Calculated properties

A surface Ta atom (bonded to 10 Ta, and to Si of the adsorbate; level with the adsorbate-free surface's top heavy atom) beside reacted SiF4 (split into F3Si (on Ta) and F (on Ta)) on bare Ta(110) (coverage 0.81 per nm²) was studied in PBEsol ΔSCF on r2SCAN+rVV10 geometries (remark: its lab check passed, but had no case like this; other products may be lower), where its EB(Ta 4f7/2) (EF = 0, calibrated to one experimental line) equals 21.64 eV and its binding energy offset of the tantalum 4f7/2 photoemission peak from the substrate's own peak equals 0.08 eV.
Within RPBE ΔSCF on r2SCAN+rVV10 geometries, a surface Ta atom (bonded to 4 N, and to Se of the adsorbate; 0.6 Å below the adsorbate-free surface's top heavy atom) beside reacted H2Se (split into HSe (on Ta) and H (on N)) on TaN(100) (cubic, clean, distorted) (coverage 0.65 per nm²) (remark: its lab check passed, but had no case like this; the thin slab distorts; the surface is metastable, as it has a lower form; the slab is probably too thin, so it may be 0.4 eV off; its calibration, in a metal, may not carry over; other products may be lower) is found to have an EB(Ta 4f7/2) (EF = 0, calibrated to one experimental line) of 23.30 eV.